Relaxed structures from a DFT study of MoO2Cl2 adsorbed on diamond(111), with one H on each top C atom

They can include metastable forms and reference structures, such as a clean host or a free molecule. Learned potentials proposed many of the starting structures, and made any amorphous part.

A slab (C96Cl2H32MoO2), relaxed in r2SCAN+rVV10 with the first 48 atoms held:
133
Lattice="10.0616 0 0 -5.0308 8.7136 0 0 0 28" pbc="T T F"
H 1.258 0.726 5
H 3.773 0.726 5
H 6.288 0.726 5
H 8.804 0.726 5
H 0 2.905 5
H 2.515 2.905 5
H 5.031 2.905 5
H 7.546 2.905 5
H -1.258 5.083 5
H 1.258 5.083 5
H 3.773 5.083 5
H 6.288 5.083 5
H -2.515 7.261 5
H 0 7.261 5
H 2.515 7.261 5
H 5.031 7.261 5
C 1.258 0.726 6.101
C 3.773 0.726 6.101
C 6.288 0.726 6.101
C 8.804 0.726 6.101
C 0 2.905 6.101
C 2.515 2.905 6.101
C 5.031 2.905 6.101
C 7.546 2.905 6.101
C -1.258 5.083 6.101
C 1.258 5.083 6.101
C 3.773 5.083 6.101
C 6.288 5.083 6.101
C -2.515 7.261 6.101
C 0 7.261 6.101
C 2.515 7.261 6.101
C 5.031 7.261 6.101
C 0 0 6.615
C 2.515 0 6.615
C 5.031 0 6.615
C 7.546 0 6.615
C -1.258 2.178 6.615
C 1.258 2.178 6.615
C 3.773 2.178 6.615
C 6.288 2.178 6.615
C -2.515 4.357 6.615
C 0 4.357 6.615
C 2.515 4.357 6.615
C 5.031 4.357 6.615
C -3.773 6.535 6.615
C -1.258 6.535 6.615
C 1.258 6.535 6.615
C 3.773 6.535 6.615
C 0 0 8.155
C 2.516 0 8.155
C 5.031 0 8.155
C 7.546 0 8.155
C -1.257 2.178 8.155
C 1.258 2.178 8.155
C 3.773 2.178 8.155
C 6.289 2.178 8.155
C -2.515 4.357 8.155
C 0 4.357 8.155
C 2.516 4.357 8.155
C 5.031 4.357 8.155
C -3.773 6.535 8.155
C -1.258 6.535 8.155
C 1.258 6.535 8.155
C 3.774 6.535 8.155
C -0.001 1.452 8.669
C 2.515 1.452 8.669
C 5.03 1.453 8.668
C 7.546 1.453 8.668
C -1.258 3.631 8.668
C 1.257 3.631 8.668
C 3.772 3.631 8.668
C 6.288 3.631 8.668
C -2.516 5.809 8.669
C -0.001 5.809 8.668
C 2.515 5.809 8.668
C 5.03 5.809 8.668
C -3.774 7.988 8.669
C -1.259 7.988 8.668
C 1.257 7.988 8.668
C 3.772 7.988 8.668
C 0 1.452 10.215
C 2.515 1.452 10.216
C 5.031 1.452 10.215
C 7.546 1.452 10.214
C -1.258 3.631 10.216
C 1.257 3.631 10.215
C 3.773 3.631 10.215
C 6.288 3.631 10.216
C -2.516 5.809 10.216
C 0 5.809 10.214
C 2.515 5.809 10.214
C 5.031 5.81 10.215
C -3.774 7.987 10.215
C -1.258 7.987 10.215
C 1.257 7.988 10.214
C 3.773 7.988 10.215
C 1.256 0.726 10.704
C 3.773 0.726 10.703
C 6.288 0.727 10.702
C 8.803 0.727 10.704
C -0.001 2.905 10.703
C 2.515 2.905 10.703
C 5.03 2.905 10.703
C 7.545 2.905 10.703
C -1.258 5.083 10.703
C 1.257 5.083 10.702
C 3.773 5.083 10.702
C 6.287 5.083 10.703
C -2.516 7.262 10.703
C -0.001 7.261 10.702
C 2.514 7.261 10.7
C 5.03 7.261 10.704
H 1.254 0.725 11.808
H 3.774 0.726 11.807
H 6.289 0.728 11.805
H 8.804 0.725 11.806
H 0 2.904 11.807
H 2.515 2.907 11.807
H 5.03 2.905 11.807
H 7.545 2.903 11.807
H -1.257 5.084 11.807
H 1.256 5.083 11.805
H 3.774 5.084 11.805
H 6.286 5.084 11.807
H -2.516 7.263 11.807
H -0.001 7.261 11.805
H 2.516 7.262 11.804
H 5.029 7.263 11.806
O 3.95 8.116 14.04
Cl 2.624 5.194 14.518
Cl 0.754 8.399 14.518
Mo 2.735 7.407 14.966
O 3.12 7.633 16.582

A slab (C96Cl2H32MoO2), relaxed in r2SCAN+rVV10 with the first 48 atoms held:
133
Lattice="10.0616 0 0 -5.0308 8.7136 0 0 0 28" pbc="T T F"
H 1.258 0.726 5
H 3.773 0.726 5
H 6.288 0.726 5
H 8.804 0.726 5
H 0 2.905 5
H 2.515 2.905 5
H 5.031 2.905 5
H 7.546 2.905 5
H -1.258 5.083 5
H 1.258 5.083 5
H 3.773 5.083 5
H 6.288 5.083 5
H -2.515 7.261 5
H 0 7.261 5
H 2.515 7.261 5
H 5.031 7.261 5
C 1.258 0.726 6.101
C 3.773 0.726 6.101
C 6.288 0.726 6.101
C 8.804 0.726 6.101
C 0 2.905 6.101
C 2.515 2.905 6.101
C 5.031 2.905 6.101
C 7.546 2.905 6.101
C -1.258 5.083 6.101
C 1.258 5.083 6.101
C 3.773 5.083 6.101
C 6.288 5.083 6.101
C -2.515 7.261 6.101
C 0 7.261 6.101
C 2.515 7.261 6.101
C 5.031 7.261 6.101
C 0 0 6.615
C 2.515 0 6.615
C 5.031 0 6.615
C 7.546 0 6.615
C -1.258 2.178 6.615
C 1.258 2.178 6.615
C 3.773 2.178 6.615
C 6.288 2.178 6.615
C -2.515 4.357 6.615
C 0 4.357 6.615
C 2.515 4.357 6.615
C 5.031 4.357 6.615
C -3.773 6.535 6.615
C -1.258 6.535 6.615
C 1.258 6.535 6.615
C 3.773 6.535 6.615
C 0 0 8.155
C 2.516 0 8.155
C 5.031 0 8.155
C 7.546 0 8.155
C -1.257 2.178 8.155
C 1.258 2.178 8.155
C 3.773 2.178 8.155
C 6.289 2.178 8.155
C -2.515 4.357 8.155
C 0 4.357 8.155
C 2.516 4.357 8.155
C 5.031 4.357 8.155
C -3.773 6.535 8.155
C -1.257 6.535 8.155
C 1.258 6.535 8.155
C 3.773 6.535 8.155
C -0.001 1.452 8.668
C 2.515 1.452 8.668
C 5.03 1.452 8.668
C 7.546 1.452 8.668
C -1.258 3.631 8.668
C 1.257 3.631 8.668
C 3.772 3.631 8.668
C 6.288 3.631 8.668
C -2.516 5.809 8.668
C 0 5.809 8.668
C 2.515 5.809 8.669
C 5.03 5.809 8.668
C -3.774 7.988 8.668
C -1.258 7.988 8.668
C 1.257 7.988 8.669
C 3.772 7.988 8.668
C 0 1.452 10.215
C 2.515 1.452 10.215
C 5.031 1.452 10.215
C 7.546 1.452 10.215
C -1.258 3.631 10.214
C 1.258 3.631 10.215
C 3.773 3.631 10.215
C 6.288 3.63 10.214
C -2.515 5.809 10.214
C 0 5.809 10.215
C 2.516 5.809 10.216
C 5.03 5.81 10.215
C -3.774 7.987 10.214
C -1.258 7.987 10.215
C 1.258 7.987 10.216
C 3.773 7.987 10.215
C 1.257 0.726 10.703
C 3.772 0.726 10.703
C 6.288 0.727 10.703
C 8.803 0.726 10.703
C -0.001 2.905 10.703
C 2.515 2.905 10.703
C 5.03 2.905 10.702
C 7.546 2.905 10.702
C -1.258 5.083 10.702
C 1.257 5.083 10.703
C 3.773 5.083 10.704
C 6.288 5.083 10.7
C -2.517 7.262 10.702
C -0.001 7.261 10.703
C 2.515 7.261 10.704
C 5.03 7.262 10.703
H 1.257 0.724 11.806
H 3.773 0.726 11.807
H 6.288 0.728 11.807
H 8.803 0.725 11.807
H -0.002 2.905 11.806
H 2.516 2.905 11.807
H 5.029 2.905 11.805
H 7.547 2.905 11.805
H -1.258 5.082 11.805
H 1.257 5.084 11.807
H 3.775 5.086 11.807
H 6.287 5.083 11.804
H -2.518 7.263 11.804
H -0.002 7.261 11.807
H 2.518 7.261 11.807
H 5.029 7.261 11.805
O 4.984 6.121 14.059
Cl 6.218 3.159 14.529
Cl -1.873 6.303 14.53
Mo 6.179 5.372 14.98
O 5.803 5.608 16.598

A slab (C96Cl2H32MoO2), relaxed in r2SCAN+rVV10 with the first 48 atoms held:
133
Lattice="10.0616 0 0 -5.0308 8.7136 0 0 0 28" pbc="T T F"
H 1.258 0.726 5
H 3.773 0.726 5
H 6.288 0.726 5
H 8.804 0.726 5
H 0 2.905 5
H 2.515 2.905 5
H 5.031 2.905 5
H 7.546 2.905 5
H -1.258 5.083 5
H 1.258 5.083 5
H 3.773 5.083 5
H 6.288 5.083 5
H -2.515 7.261 5
H 0 7.261 5
H 2.515 7.261 5
H 5.031 7.261 5
C 1.258 0.726 6.101
C 3.773 0.726 6.101
C 6.288 0.726 6.101
C 8.804 0.726 6.101
C 0 2.905 6.101
C 2.515 2.905 6.101
C 5.031 2.905 6.101
C 7.546 2.905 6.101
C -1.258 5.083 6.101
C 1.258 5.083 6.101
C 3.773 5.083 6.101
C 6.288 5.083 6.101
C -2.515 7.261 6.101
C 0 7.261 6.101
C 2.515 7.261 6.101
C 5.031 7.261 6.101
C 0 0 6.615
C 2.515 0 6.615
C 5.031 0 6.615
C 7.546 0 6.615
C -1.258 2.178 6.615
C 1.258 2.178 6.615
C 3.773 2.178 6.615
C 6.288 2.178 6.615
C -2.515 4.357 6.615
C 0 4.357 6.615
C 2.515 4.357 6.615
C 5.031 4.357 6.615
C -3.773 6.535 6.615
C -1.258 6.535 6.615
C 1.258 6.535 6.615
C 3.773 6.535 6.615
C 0 0 8.155
C 2.516 0 8.155
C 5.031 0 8.155
C 7.547 0 8.155
C -1.258 2.178 8.155
C 1.258 2.178 8.155
C 3.773 2.178 8.155
C 6.289 2.178 8.155
C -2.515 4.357 8.155
C 0 4.357 8.155
C 2.516 4.357 8.155
C 5.031 4.357 8.155
C -3.773 6.535 8.155
C -1.258 6.535 8.155
C 1.258 6.535 8.155
C 3.773 6.535 8.155
C -0.001 1.452 8.668
C 2.515 1.452 8.669
C 5.03 1.453 8.669
C 7.545 1.452 8.669
C -1.259 3.631 8.668
C 1.257 3.631 8.668
C 3.772 3.631 8.668
C 6.288 3.631 8.668
C -2.516 5.809 8.669
C -0.001 5.809 8.668
C 2.515 5.809 8.668
C 5.03 5.809 8.669
C -3.774 7.988 8.669
C -1.259 7.988 8.668
C 1.257 7.988 8.668
C 3.772 7.988 8.668
C 0 1.452 10.215
C 2.515 1.453 10.216
C 5.03 1.452 10.216
C 7.546 1.452 10.216
C -1.258 3.631 10.214
C 1.257 3.631 10.215
C 3.773 3.631 10.215
C 6.288 3.631 10.216
C -2.516 5.809 10.216
C -0.001 5.81 10.214
C 2.516 5.81 10.215
C 5.03 5.809 10.216
C -3.774 7.987 10.217
C -1.258 7.988 10.215
C 1.258 7.988 10.214
C 3.773 7.987 10.215
C 1.257 0.727 10.704
C 3.772 0.726 10.703
C 6.288 0.726 10.703
C 8.803 0.726 10.703
C -0.001 2.905 10.702
C 2.515 2.905 10.703
C 5.03 2.905 10.703
C 7.546 2.905 10.703
C -1.258 5.083 10.703
C 1.257 5.084 10.7
C 3.772 5.083 10.704
C 6.287 5.084 10.704
C -2.516 7.262 10.704
C 0 7.262 10.701
C 2.514 7.262 10.703
C 5.029 7.261 10.704
H 1.256 0.728 11.808
H 3.772 0.726 11.807
H 6.287 0.724 11.807
H 8.804 0.726 11.807
H -0.002 2.905 11.804
H 2.515 2.906 11.806
H 5.029 2.906 11.807
H 7.547 2.905 11.807
H -1.258 5.083 11.807
H 1.257 5.084 11.804
H 3.771 5.086 11.806
H 6.286 5.084 11.807
H -2.514 7.261 11.807
H 0.001 7.263 11.803
H 2.516 7.261 11.805
H 5.026 7.26 11.808
O 2.737 6.012 14.026
Cl 1.112 3.247 14.517
Cl -0.396 6.639 14.587
Mo 1.474 5.43 14.977
O 1.921 5.598 16.585

A slab (C96Cl2H32MoO2), relaxed in r2SCAN+rVV10 with the first 48 atoms held:
133
Lattice="10.0616 0 0 -5.0308 8.7136 0 0 0 28" pbc="T T F"
H 1.258 0.726 5
H 3.773 0.726 5
H 6.288 0.726 5
H 8.804 0.726 5
H 0 2.905 5
H 2.515 2.905 5
H 5.031 2.905 5
H 7.546 2.905 5
H -1.258 5.083 5
H 1.258 5.083 5
H 3.773 5.083 5
H 6.288 5.083 5
H -2.515 7.261 5
H 0 7.261 5
H 2.515 7.261 5
H 5.031 7.261 5
C 1.258 0.726 6.101
C 3.773 0.726 6.101
C 6.288 0.726 6.101
C 8.804 0.726 6.101
C 0 2.905 6.101
C 2.515 2.905 6.101
C 5.031 2.905 6.101
C 7.546 2.905 6.101
C -1.258 5.083 6.101
C 1.258 5.083 6.101
C 3.773 5.083 6.101
C 6.288 5.083 6.101
C -2.515 7.261 6.101
C 0 7.261 6.101
C 2.515 7.261 6.101
C 5.031 7.261 6.101
C 0 0 6.615
C 2.515 0 6.615
C 5.031 0 6.615
C 7.546 0 6.615
C -1.258 2.178 6.615
C 1.258 2.178 6.615
C 3.773 2.178 6.615
C 6.288 2.178 6.615
C -2.515 4.357 6.615
C 0 4.357 6.615
C 2.515 4.357 6.615
C 5.031 4.357 6.615
C -3.773 6.535 6.615
C -1.258 6.535 6.615
C 1.258 6.535 6.615
C 3.773 6.535 6.615
C 0 0 8.155
C 2.516 0 8.155
C 5.031 0 8.155
C 7.546 0 8.155
C -1.258 2.178 8.155
C 1.258 2.178 8.155
C 3.773 2.178 8.155
C 6.289 2.178 8.155
C -2.515 4.357 8.155
C 0 4.357 8.155
C 2.516 4.357 8.155
C 5.031 4.357 8.155
C -3.773 6.535 8.155
C -1.258 6.535 8.155
C 1.258 6.535 8.155
C 3.773 6.535 8.155
C -0.001 1.453 8.668
C 2.515 1.452 8.669
C 5.03 1.452 8.669
C 7.545 1.453 8.668
C -1.258 3.631 8.668
C 1.257 3.631 8.668
C 3.772 3.631 8.668
C 6.288 3.631 8.668
C -2.516 5.809 8.668
C -0.001 5.809 8.668
C 2.515 5.809 8.668
C 5.03 5.809 8.668
C -3.774 7.988 8.668
C -1.258 7.988 8.669
C 1.257 7.988 8.668
C 3.772 7.988 8.668
C 0 1.452 10.215
C 2.515 1.452 10.216
C 5.031 1.453 10.216
C 7.546 1.452 10.215
C -1.258 3.631 10.216
C 1.257 3.631 10.215
C 3.773 3.631 10.215
C 6.288 3.631 10.215
C -2.516 5.809 10.215
C 0 5.809 10.215
C 2.515 5.809 10.215
C 5.031 5.809 10.215
C -3.773 7.987 10.215
C -1.258 7.987 10.216
C 1.258 7.988 10.215
C 3.773 7.988 10.214
C 1.257 0.726 10.703
C 3.772 0.726 10.704
C 6.288 0.727 10.703
C 8.803 0.727 10.702
C -0.001 2.905 10.703
C 2.515 2.905 10.703
C 5.03 2.905 10.704
C 7.545 2.905 10.703
C -1.259 5.083 10.703
C 1.257 5.083 10.702
C 3.772 5.083 10.703
C 6.288 5.083 10.704
C -2.517 7.261 10.703
C 0 7.261 10.703
C 2.515 7.262 10.702
C 5.03 7.261 10.701
H 1.255 0.725 11.807
H 3.772 0.727 11.807
H 6.29 0.726 11.807
H 8.802 0.727 11.804
H 0 2.904 11.807
H 2.515 2.907 11.807
H 5.031 2.909 11.807
H 7.544 2.905 11.807
H -1.259 5.084 11.807
H 1.256 5.082 11.805
H 3.775 5.08 11.805
H 6.286 5.083 11.805
H -2.519 7.26 11.807
H 0.001 7.26 11.807
H 2.514 7.264 11.806
H 5.034 7.261 11.804
O 5.233 5.518 14.05
Cl 2.05 5.867 14.528
Cl 4.517 8.642 14.527
Mo 4.185 6.452 14.98
O 4.521 6.153 16.595
